{"formula": "ScSb₃Se₂Te₄", "sg": "Pm, No. 6", "xc": "HSE06+D3(BJ)", "calculated band gap E_g [eV]": 0.8}